Simulation summary

HSE06 gives Be at a substitutional site (Be(C)) in C (carbon) [No. 227] (charge +1, spin 3/2, about Td symmetry, nucleus: Be with 4 C at 1.69 to 1.70 Å, part of the defect and with the most spin) a principal hyperfine value of Be-9, smallest in magnitude of 3.04 MHz, a middle in absolute value of the three ⁹Be principal hyperfine couplings of 3.04 MHz and a principal hyperfine value of Be-9, largest in magnitude of 3.04 MHz.